Simulation summary

| Crystal | Space group | System | Method | Result |
|---|---|---|---|---|
| L12 PtNi3 | - | - | r²SCAN | density of states within about 0.2 eV of the Fermi level 1.249 states/eV per atom; mean Fermi velocity 2.936 10⁵ m/s; spin polarisation near the Fermi level -75.04 %; largest spin moment on one atom 0.852 μB |
| calcium metastannate | R-3 | +2.25% shear strain between [1-100] and [11-20] | r²SCAN | theoretical smallest direct gap 4.008 eV |